β-Si3N4 (P63/m), C on Si's site next to O on N's site, charge -2, spin 1/2, on the N site with 3 Si at a mean 1.74 Å, about C1 symmetry, nucleus: Si with 4 N at 1.72 to 1.77 Å, 3.04 Å from the atom with the most spin / HSE06 (remark: the isotropic part lacks core polarization) / isotropic ²⁹Si hyperfine coupling a: -17.8 MHz / axial ²⁹Si hyperfine coupling b (A∥ = a + 2b): -2.61 MHz
diamond cubic Si (Fd-3m), Au on Si's site next to N on Si's site, charge 0, spin 1, about C3v symmetry, nucleus: Si with 3 Si at 2.34 Å and 1 Au at 2.41 Å, 2.41 Å from the atom with the most spin, mean of 3 alike / PBEsol on HSE06 geometries (remark: the ground state is unsure; the isotropic part lacks core polarization) / isotropic ²⁹Si hyperfine coupling a: -37.2 MHz / axial ²⁹Si hyperfine coupling b (A∥ = a + 2b): -11.9 MHz